Computed values

Task: estimate the HSE06 hybrid DFT result for a (100) film of Rb2AuCuTe2 (about 8 Å thick (on the ordered crystal's own axes), with K for the outermost Rb) (remark: doubtful).
Answer: freestanding-film absorptance A(589 nm) 1.165 %

Task: estimate the TASK result for the (001) surface of SiN2 (Pa-3) (8.9 Å film).
Answer: freestanding-film absorptance A(589 nm) 0.000 % and freestanding-film absorptance A(193 nm) 2.777 %

Q: What does HSE06+D3(BJ) give for an ultrathin sheet of CaPS<sub>3</sub> (#12) (1 layer thick)?
A: The freestanding-film absorptance A(589 nm) is 0.000 % and the freestanding-film absorptance A(193 nm) is 14.50 %.

Q: What does HSE06 hybrid DFT give for the Ga<sub>3</sub>NP<sub>2</sub> (100) surface (#119) (7.3 Å slab)?
A: The freestanding-film absorptance A(589 nm) is 1.063 % and the freestanding-film absorptance A(193 nm) is 22.36 %.

Task: estimate the HSE12 result for an ultrathin sheet of boron monoselenide (#166) (1 layer thick).
Answer: freestanding-film absorptance A(589 nm) 0.000 % and freestanding-film absorptance A(193 nm) 16.90 %

Q: What does HSE06+D3(BJ) give for a sheet of PtS2 (P63mc) (1 layer)?
A: The freestanding-film absorptance A(589 nm) is 0.000 % and the freestanding-film absorptance A(193 nm) is 5.126 %.

Q: What does r2SCAN meta-GGA give for the lead metastannate (100) surface (#12) (12.5 Å slab)?
A: The freestanding-film absorptance A(589 nm) is 0.000 % and the freestanding-film absorptance A(193 nm) is 16.07 %.